Computed values

| Compound | Symmetry | Case | Functional | Result | expt. |
|---|---|---|---|---|---|
| cubic KBaNb₂O₆ | Fm3̄m | double counting: following, bands: r2scan, kelvin: 600 | r²SCAN+DMFT at 600 K, paramagnetic | charge gap of the paramagnetic DMFT solution 0.0 eV; DMFT mass enhancement 1.16; γ_DMFT per f.u. 6.4 mJ/(mol K²); maximum single-axis long-lived local moment of the paramagnetic phase from DMFT 0.10 μ_B; maximum DMFT instantaneous local moment √⟨m_z²⟩ 1.39 μ_B | - |
| hexagonal SrCO₃ | P6₃/mmc | - | r2SCAN meta-GGA | bulk modulus B_0 68 GPa | SrCO3 (strontianite, Pnma): bulk modulus 58 GPa (isothermal, pressure derivative assumed 4, DAC compression) |
| tetragonal Ba₃Fe₂Sc₂GePO₅ | I4mm | - | r2SCAN meta-GGA | ΔH_f -2.4 eV atom⁻¹ | - |
| cubic MnCoIrSi | F4̄3m | - | r2SCAN meta-GGA | volumetric mass density 11.23 g/cm^3; energy above the convex hull of competing phases -11 meV atom⁻¹; cohesive energy of the solid 5.50 eV atom⁻¹; electronic density of states at the Fermi level N(E_F) 0.22 per eV per atom | - |
| orthorhombic Fe₃N₂S | Imm2 | - | r2SCAN meta-GGA | magnetic moment 0.0 Bohr magnetons per atom | - |
| orthorhombic PbTiO₃ | Pcca | - | r2SCAN meta-GGA | bulk modulus B_0 50 GPa | PbTiO3 (tetragonal perovskite, P4mm): bulk modulus 82.4 GPa (298 K, Birch-Murnaghan fit with K0' fixed at 4, high-pressure X-ray diffraction) |
| tetragonal Zr₆SnSi₂ | I4/mcm | - | r2SCAN meta-GGA | V/N 21 Å³ per atom | - |
| hexagonal Li₆Tc₃N₆HF₂ | P6₃/mmc | (0001)-oriented surface | r2SCAN meta-GGA | surface energy 1.2 J/m^2 | - |
| orthorhombic Ti₇Co₆Cu₂Sb₈ | Imm2 | - | r2SCAN meta-GGA | magnetic moment 0.0 Bohr magnetons per atom | - |
| trigonal Ca₂Os₂O₇ | P3₁21 | - | r2SCAN meta-GGA | rigidity modulus 82 GPa; modulus of elasticity in tension 210 GPa | - |
| trigonal Co₂NiZnGa₂ | P3̄m1 | - | r2SCAN meta-GGA | volumetric mass density 8.97 g/cm^3; energy above the convex hull of competing phases 18 meV atom⁻¹; cohesive energy of the solid 3.75 eV atom⁻¹; electronic density of states at the Fermi level N(E_F) 0.29 per eV per atom | - |
| Nb2V5MnSiB4 | P4/mcc | - | r2SCAN meta-GGA | V/N 11 Å³ per atom | - |